Calculated properties

Compound  Space group  Method  N(E) within ~0.4 eV of E_F [states/eV per atom]
Ba2Pt2Ga3Sn  P1  PBEsol  0.506